[r2SCAN] inverse spinel NFO(110) (P4_122, tetragonal): E_surf = 1.5 J m-2
[r2SCAN+rVV10] CaMo2SiO4(PO4)2(100) (C2/c, monoclinic): E_surf = 1.0 J m-2
[r2SCAN] Mn2Cu2Sn3(102) (Pnma, orthorhombic): E_surf = 0.9 J m-2
[r2SCAN+rVV10] Ge4Se7F2(001) (C2, monoclinic): electron affinity (semilocal DFT) = 5.36 eV, ionization potential (semilocal DFT) = 7.26 eV
[HSE06] Sr4GeS2 (I4_1/amd, tetragonal): calculated energy band gap = 0.9 eV
[r2SCAN+U] Lu6FeV5O24 (I-4m2) (remark: the magnetic order is undecided): largest site-resolved magnetic moment = 2.35 μ_B, magnetisation μ0M = 0.08 T, energetic preference for ferromagnetism over the lowest-lying alternative ordering = 0.0 meV per magnetic atom
[r2SCAN+rVV10] GaSCl(11-20) (R3m, rhombohedral): VBM depth below vacuum = 7.1 eV
[r2SCAN+rVV10] Ca3Mg5F16(010) (P2_1/c, monoclinic) (remark: perhaps lowered by a distortion): E_surf = 0.8 J m-2
[r2SCAN] Ti2CrTc3 (Cmmm, orthorhombic): bulk modulus = 227 GPa
[HSE06] LuUO4 (I4_1/amd, tetragonal): enthalpy of formation = -3.7 eV/atom
[r2SCAN+rVV10] Cd6SnSe4S4 (P-42m, tetragonal): magnetic moment = 0.0 μB/atom
[r2SCAN] La6Mg23 (Fm-3m, cubic), hydrogen at an interstitial site (H_i) (remark: in a cell of 29 atoms): binding energy Eb of one inserted H atom = 0.79 eV, ΔV_rel(H_i) = 0.7 Å^3